[r²SCAN] Mg segregated to the (21-31) twin boundary of hcp Ru, substituting on the most compressed Ru site, one solute atom per 0.93 nm² (remark: this method missed its lab check): segregation energy from substitutional solution in bulk ruthenium (negative when the solute is bound) = -0.20 eV